Computed values

1. single Si vacancy in the near-interface region of Si$_{3}$N$_{4}$ on (111)-oriented Si, 7.0 Å into the Si from interface 1, at a site bonded to 4 Si: HSE06 (remark: one site in one model; one charge is only metastable; this method missed its lab check) vertical level above valence band of Si (charge +1 to 0) 0.21 eV, relaxation energy after the vertical transition (charge +1 to 0) 0.28 eV, mass-weighted displacement ΔQ between the charge states (+1/0) 4.9 amu^½ Å